Simulation summary

We ran PBEsol on Ni2SnO4 [Fd-3m, No. 227] (remark: not the ground state) and found that its isotropic Poisson ratio (VRH) is 0.381, its polycrystalline longitudinal sound velocity is 6.185 km/s, its isotropic aggregate V_S is 2.709 km/s and its Debye temperature from elastic constants is 410.2 K.
When L12 Pd3Sn [Pm-3m] is calculated with PBEsol, the isotropic Poisson ratio (VRH) is 0.334, the polycrystalline longitudinal sound velocity is 4.815 km/s, the isotropic aggregate V_S is 2.405 km/s and the Debye temperature from elastic constants is 320.8 K.
We ran PBEsol on Ta3Ru [Pm-3n, No. 223] and found that its isotropic Poisson ratio (VRH) is 0.321, its polycrystalline longitudinal sound velocity is 4.888 km/s, its isotropic aggregate V_S is 2.512 km/s and its Debye temperature from elastic constants is 327.9 K.
We ran PBEsol on MnNiIrSn [Pmmm, No. 47] and found that its isotropic Poisson ratio (VRH) is 0.309, its polycrystalline longitudinal sound velocity is 4.957 km/s, its isotropic aggregate V_S is 2.606 km/s and its Debye temperature from elastic constants is 357.6 K.
We ran HSE06 on HfRu3B [Pm-3m] and found that its isotropic Poisson ratio (VRH) is 0.234, its polycrystalline longitudinal sound velocity is 6.455 km/s, its isotropic aggregate V_S is 3.805 km/s and its Debye temperature from elastic constants is 526.7 K.
When CaMgSi [F-43m, No. 216] is calculated with PBEsol+D3, the isotropic Poisson ratio (VRH) is 0.223, the polycrystalline longitudinal sound velocity is 6.575 km/s, the isotropic aggregate V_S is 3.928 km/s and the Debye temperature from elastic constants is 446.6 K.
We ran PBEsol on MgCuPdAu [Pmmm] and found that its isotropic Poisson ratio (VRH) is 0.315, its polycrystalline longitudinal sound velocity is 4.429 km/s, its isotropic aggregate V_S is 2.301 km/s and its Debye temperature from elastic constants is 313.4 K.
When Mn4Fe2AlPb [I4/mmm, No. 139] is calculated with PBEsol, the isotropic Poisson ratio (VRH) is 0.287, the polycrystalline longitudinal sound velocity is 5.162 km/s, the isotropic aggregate V_S is 2.822 km/s and the Debye temperature from elastic constants is 399.2 K.
When Rb2SiH6 [Fm-3m] is calculated with MACE-MPA-0 (machine-learned potential), the isotropic Poisson ratio (VRH) is 0.328, the polycrystalline longitudinal sound velocity is 3.889 km/s, the isotropic aggregate V_S is 1.968 km/s and the Debye temperature from elastic constants is 269.0 K.
We ran PBEsol on RbCsS [F-43m] and found that its isotropic Poisson ratio (VRH) is 0.323, its polycrystalline longitudinal sound velocity is 2.714 km/s, its isotropic aggregate V_S is 1.387 km/s and its Debye temperature from elastic constants is 134.9 K.
We ran PBEsol on GaNbO4 [F-43m, No. 216] and found that its isotropic Poisson ratio (VRH) is 0.412, its polycrystalline longitudinal sound velocity is 6.738 km/s, its isotropic aggregate V_S is 2.612 km/s and its Debye temperature from elastic constants is 301.7 K.
We ran PBEsol on ScAgZnAl [F-43m, No. 216] and found that its isotropic Poisson ratio (VRH) is 0.334, its polycrystalline longitudinal sound velocity is 4.957 km/s, its isotropic aggregate V_S is 2.477 km/s and its Debye temperature from elastic constants is 324.5 K.